lacunar spinel GaV4Se8 (F-43m, No. 216) | r2SCAN0 | heat of formation -1.21 eV atom⁻¹
SrCaNF (R3m, No. 160), N_F, under the most favorable growth conditions for the defect | r2SCAN with HSE06 band edges (remark: further charges may be stable) | formation energy in the -1 charge state with the Fermi level at the valence band maximum 2.46 eV | formation energy in the -2 charge state with the Fermi level at the valence band maximum 3.75 eV
TlSrFe2Br8 (P1) | HSE06 hybrid DFT | highest Fe on-site moment magnitude within atom-centered spheres 3.91 μ_B | highest Br on-site moment magnitude within atom-centered spheres 0.17 μ_B
Pd5Au2Zn2 (C2/m) | r2SCAN meta-GGA | EFG Vzz (Au) -8.86 ×10²¹ V/m² | electric field gradient asymmetry η at the gold nucleus 0.93 | Au NQCC (absolute value) 117 MHz | highest Au NQR frequency 66.6 MHz
monoclinic gallium sesquioxide, W_Ga, 4i site at (0.34, 0, 0.19) | r2SCAN with HSE06 band edges | ZPL of the conduction-band-to-defect transition (initial charge state +3) 2.20 eV | Franck–Condon relaxation energy on electron trapping by the +3 charge state 0.96 eV | mean phonon energy of the q → q − 1 electron-capture transition with q = +3 79 meV | lower-bound estimate of the Huang–Rhys parameter S for electron trapping in charge state +3 12.2 | configuration-coordinate crossing-point barrier for electron capture by the +3 charge state 0.40 eV | PL band maximum ħω_max for radiative capture of a CBM electron in charge state +3 1.24 eV
intermetallic Zr3Mn2Ag (P4/mmm, No. 123) | r2SCAN + spin-orbit coupling | orbital moment per Mn atom (M ∥ c) -0.005 μ_B | orbital contribution to the Mn magnetic moment with spins oriented along the a axis -0.001 μ_B
intermetallic La5PdCu2 (I4/mcm, No. 140) | r2SCAN meta-GGA | ħω_p 1.78 eV | r.m.s. Fermi speed 1.87 ×10⁵ m/s | product of resistivity and mean free path 32.2 ×10⁻¹⁶ Ω m² | lowest free-carrier plasma energy 1.58 eV | plasma frequency along the direction where it is highest 1.87 eV | product of bulk resistivity and mean free path (ρ0λ) along the optimal axis 29.0 ×10⁻¹⁶ Ω m²
Hf2Fe3Si4 (Cmce) | r2SCAN + spin-orbit coupling | orbital contribution to the Hf magnetic moment with spins oriented along the a axis -0.006 μ_B | orbital moment per Hf atom (M ∥ c) -0.007 μ_B
intermetallic Mg2IrPd (P4/mmm, No. 123), iridium-193 Mössbauer spectra | r2SCAN meta-GGA | Ir quadrupole splitting -1.46 mm/s | EFG Vzz (Ir) -9.50 ×10²¹ V/m² | electric field gradient asymmetry η at the iridium nucleus 0.00
NiPd (R-3m) | r2SCAN + spin-orbit coupling | magnetic anisotropy constant K 0.025 MJ/m³ | magneto-crystalline anisotropy energy E_MCA 0.0041 meV per magnetic atom
Cd5OS4 (I-4m2), holes | HSE06 + spin-orbit coupling | thermopower S with 1e+18 carriers/cm³ at 900 K 749 μV/K | thermopower S with 1e+19 carriers/cm³ at 900 K 550 μV/K | thermopower S with 1e+20 carriers/cm³ at 900 K 354 μV/K | thermopower S with 1e+21 carriers/cm³ at 900 K 169 μV/K
CdSnAsP (I212121, No. 24) | r2SCAN+rVV10 and r2SCAN | hole polaron effective mass 0.27 m₀